First-principles data

At the r2SCAN meta-GGA level, the 237Np Mössbauer spectrum of NpCr2Ge2 in Immm shows a neptunium isomer shift referenced to NpAl2 of 16 mm/s.
According to r2SCAN meta-GGA, 237Np Mössbauer spectroscopy of NpRbCsBr6 in P-31c, no. 163 has a neptunium isomer shift referenced to NpAl2 of -2 mm/s.